Simulation summary

[DFT-r2SCAN] amorphous In-Ga-O with In:Ga = 1:5, O atom (bonded to 1 In and 2 Ga; 3.75 Å from the defect) at an O vacancy holding one H (charge +1; as H on metal; the missing O was bonded to 1 In and 2 Ga; nearest metals Ga at 1.9 Å, Ga at 2.1 Å, In at 2.2 Å, Ga at 3.6 Å and Ga at 3.6 Å) (remark: not checked against measurements; a learned potential made the glass; without the cell's charged background, about 0.2 eV higher per unit of positive charge; with the core hole its sign may differ): initial-state O 1s binding-energy shift (relative to its element's mean in the defect-free film) = -0.16 eV, initial-state O 1s binding-energy shift (relative to the same atom without the defect) = 0.11 eV